Sc$_2$O$_3$ glass, one He atom, at one cell's bottleneck, in a ring of 4 Sc and 4 O atoms, centred 1.51 Å from the nearest atom of the undisturbed glass, closest contact He to Sc 2.15 Å, at the transition state
functional: r2SCAN+rVV10
remark: a learned potential made the glass; bonds of the glass change; a lower path may be missing
Bader charge of He: -0.05 e
largest displacement of an atom of the glass: 1.03 Å
strain energy of the glass: 0.92 eV
strain energy that stays once the gas is removed: 0.08 eV

interstitial hydrogen near the 4H-SiC(11-20)/SiO$_2$ interface, 1.8 Å into the amorphous SiO2 from interface 1, bonded to 1 O at charge +1, bonded to 1 O at charge -1
functional: HSE
remark: one site in one model; the H stays a proton, with its electrons on the stack's own atoms
net spin moment (charge state -1): 0.00 μB
length of the H atom's shortest bond, to O (charge state -1): 0.977 Å
intrinsic atomic orbital (IAO) charge of the H atom (charge state -1): 0.39 e

RuH$_2$(PF$_3$)$_4$* dissociation into RuH$_2$(PF$_3$)$_3$* and PF$_3$* on O-precovered Ru(0001) (7.5 O/nm²), 1.59 nm² cell
functional: harmonic transition-state theory on rev-vdW-DF2
remark: this method missed its lab check on clean surfaces' barriers; an adsorbed state may be short-lived; it may split as it lands; an earlier saddle may be higher; may be too fast, as any rise to the separated fragments isn't counted; further bonds break past the saddle
log10 of the forward rate constant in s⁻¹ (200 °C): 9.8
log10 of the forward rate constant in s⁻¹ (300 °C): 10.3
log10 of the forward rate constant in s⁻¹ (400 °C): 10.6

TaN (space group P-62m), Rh on Ta's site, the lowest of the inequivalent sites
functional: r²SCAN
Bader charge of Rh: -0.12 e
magnetic moment of Rh: 0 μB
relaxation volume: -0.1 Å³
shortest Rh-N distance: 2.13 Å
shortest Rh-Ta distance: 2.41 Å

initially bare TiN(100), then modified (N replaced by 2 O: 11.2 per nm²), recoil ejection of TiO from the surface, kick along the outward normal to the group TiO as a whole with ligands that it shared with its neighbours, which has 4 Ti-O and 2 O-Ti bonds to the surface and whose Ti lies 0.44 Å below the highest atom, 0.71 nm² cell at 0 K
functional: r2SCAN+rVV10 on r2SCAN geometries
remark: not checked against measurements
frozen-atom removal energy (to take neutral TiO far away with every atom frozen): 11.60 eV

amorphous In2O3, O atom (bonded to 4 In at 2.12 to 2.36 Å), defect-free, quenched sample 7
functional: r²SCAN
remark: such values missed their lab check; a learned potential made the glass
quadrupole coupling C_Q of ¹⁷O: -3.09 MHz
field-gradient asymmetry η: 0.66

a-GaZnO (Ga:Zn = 2:1), O atom (bonded to 2 Ga and 1 Zn; 3.40 Å from the defect) at interstitial H (charge +1; as a hydroxyl; nearest metals Ga at 2.4 Å, Ga at 2.5 Å, Zn at 2.5 Å, Ga at 2.6 Å and Ga at 3.4 Å)
functional: r²SCAN
remark: such values missed their lab check; a learned potential made the glass; includes a lasting rearrangement of the glass
quadrupole coupling C_Q of ¹⁷O: 4.90 MHz
field-gradient asymmetry η: 0.43

polar orthorhombic (Pca21) Hf0.5Zr0.5O2, (101) film at -3% biaxial strain, one quasi-random Hf16Zr16O64 cell, uniform polarization reversal with oxygen crossing the cation planes, through Pbcm
functional: HSE06 on r2SCAN+rVV10 geometries
calculated band gap (at the transition state): 5.74 eV

H$_2$O$_2$-induced oxidation in water of the Si–Ge linkage in a SiH$_2$(GeH$_3$)–GeH$_3$ cluster representing SiGe, 2 further explicit waters, etchant at 1 mol/L, multistep oxidation
functional: r2SCAN-D4/SMD//B3LYP-D4
remark: this method missed its lab check; ωB97M-V's barriers for Ge and SiGe are far above those from measured etch rates
Gibbs energy barrier at 25 °C (largest rise from the reactants or any minimum reached first): 101.8 kJ/mol
log10 of the Eyring rate per bond in s⁻¹ (25 °C, 1 mol/L of etchant): -5.0

Zn on Ti sites of the (131) twin boundary in the C54 polymorph of TiSi$_2$, 1.37 solute atoms per nm², with a the shortest axis and c the longest
functional: RPBE
remark: not checked against measurements
segregation energy from the same sort of site in bulk TiSi2 (negative if bound) (most stable site): -0.63 eV

reaction Hf(cyclo[CCHCHCHCH])Cp(NH)Cl* → Hf(cyclo[CCHCHCHCH])Cp(NH)* + Cl* on Hf/N-terminated HfN(100)
functional: r2SCAN+rVV10//rev-vdW-DF2
remark: the same calculation in rev-vdW-DF2 missed its lab check
activation barrier from the adsorbed reactant: 0.94 eV

the aqueous cleavage of the Si-N bond of SiF3-NHCH3 (a cluster model of SiCN) by HF2⁻, 3 further explicit waters, etchant at 1 mol/L, associative path
functional: ωB97M-V/C-PCM//B3LYP-D4
remark: this method missed its lab check
Gibbs energy of the reactant complex relative to the separated reactants (25 °C): 32.4 kJ/mol
Gibbs energy of the first intermediate relative to the separated reactants (adduct, 25 °C): -15.6 kJ/mol
Gibbs energy of the second transition state relative to the separated reactants (2 H transfers, 25 °C): 1.1 kJ/mol
Gibbs energy of the second intermediate relative to the separated reactants (adduct, 25 °C): -42.9 kJ/mol
Gibbs energy of the third transition state relative to the separated reactants (Si-F forms, 25 °C): -29.2 kJ/mol
Gibbs energy of the third intermediate relative to the separated reactants (adduct, 25 °C): -104.6 kJ/mol